Calculated properties

Task: estimate the DFT (r2SCAN) result for ZrIn₂Ga (P4/mmm).
Answer: ρλ figure of merit for basal-plane transport 13.94 10⁻¹⁶ Ω m² and ρ_0 × λ (∥ c) 13.72 10⁻¹⁶ Ω m²